## AgHg₂InSe₄ (space group Cm), electron carriers
HSE06 + spin-orbit coupling results
S at carrier concentration 1e+18 cm⁻³ and T = 900 K: -129 μV K⁻¹
S at carrier concentration 1e+19 cm⁻³ and T = 900 K: -126 μV K⁻¹

## Ca₂Ta₂O₇ (space group C2/m)
r2SCAN meta-GGA results
average self-force constant of Ca: 146 N/m
average self-force constant of Ta: 723 N/m
average self-force constant of O: 240 N/m